First-principles data

Compound & System & Functional & Remark & Quadrupole coupling C_Q of ¹⁷O [MHz] \\
\hline
low-density amorphous InGaZnO$_4$ (4.75 g/cm³) & O atom (bonded to 1 In, 1 Ga and 1 Zn at 1.82 to 2.04 Å), defect-free, quenched sample 2 & LAK on r²SCAN geometries & such values missed their lab check; a learned potential made the glass & 5.02 \\